First-principles data

We ran GGA-PBE on Ni₂YB₂C (space group I4/mmm) and found that its density of states within about 0.2 eV of the Fermi level is 0.480 states/eV per atom.
We ran optB88-vdW on Cd₃F₂Br₂Cl₂ (space group Fmmm) and found that its electron effective mass is 0.30 electron masses.
When the (110) surface plane of IrHfSi₂ (space group Pmn2₁) (9.9 Å thick layer) is calculated with GGA-PBE, the work function is 4.70 eV.
We ran r²SCAN on Zn at the Si position (Zn_Si) (site 2 of 2) in Pd₂Si (space group P31m) (1 of 9 replaced) and found that its lattice constant a is 6.466 Å, its lattice constant c is 3.545 Å, its mean distance from the doped site to its 9 nearest neighbours is 2.545 Å and its change in volume per atom is 0.788 %.
We ran PBEsol0 on the (010) surface of YSc2In2N5 (space group Imm2) (6.9 Å film) and found that its ionization energy is 4.78 eV.
We ran GGA-PBEsol on the (010) surface of NiAl3 (space group Pnma) (3.7 Å film) and found that its mean distance to the nearest neighbour is 2.408 Å, its distance between the film's outermost nuclei is 2.777 Å and its shortest distance between two atoms is 2.388 Å.
We ran LDA on the (11-20) surface plane of Ga₂InSbAs₂ (space group P3m1) (4.3 Å thick layer) and found that its ionization energy is 5.21 eV.
We ran PBE+D4 on Cd₄ZnMgO₆ (space group P3m1) (remark: doubtful: it includes the strain energy of another functional's geometry) and found that its energy of mixing from MgZn5O6 and MgCd5O6 in the P3m1 structure is 20.38 meV/atom.
We ran r²SCAN on NiCo₂Fe (space group R3m) and found that its magnetic moment is 1.80 μB per atom.
In the lab, ZnSiP2 (I-42d) shows a band gap of 2.13 eV (chalcopyrite, 300 K, pseudodirect, undoped). We ran LDA on chalcopyrite ZnSiP₂ (space group I-42d) and found that its calculated band gap is 1.16 eV.
When the (100) surface plane of ferroelectric NaNO₂ (7.1 Å thick layer) is calculated with SevenNet-0 (machine-learned potential), the surface energy is 0.23 J/m².
When Fe at the Ir position (Fe_Ir) in IrCdSr₃O₆ (space group R-3c) (1 of 4 replaced) is calculated with LDA, the lattice constant a is 9.389 Å, the lattice constant c is 11.49 Å, the mean distance from the doped site to its 6 nearest neighbours is 1.892 Å and the change in volume per atom is -1.147 %.